1. ordered In$_{0.75}$Ga$_{0.25}$P in P$\bar{4}$3m: PET-OMat-S (machine-learned potential) ΔH$_f$ -0.3 eV per atom
2. Na2Sn2O5 in P4/mmm: PBE ΔH$_f$ -1.5 eV per atom
3. titanium vanadium carbide TiVC$_2$ in R$\bar{3}$m: WC ΔH$_f$ -0.8 eV per atom
4. Ti$_3$GeO$_8$ in P2: MACE-MPA-0 (machine-learned potential) ΔH$_f$ -2.8 eV per atom